Computed values

compound	symmetry	case	method	volume [Å³/atom]
B2 C1 Rh2 Y1	I4/mmm, #139	at 5 gigapascals	TM	12